Simulation summary

With r²SCAN50, we obtain for C10H12O8 [P-1] (at 4 GPa) a computed smallest direct gap of 7.760 eV. With hybrid DFT (HSE06), we obtain for Cd₂Sn₆TeSe₇ [I4/mmm] (lattice parameters set to Sn₆Ge₂TeSe₇ values) a computed bandgap energy of 0.00 eV.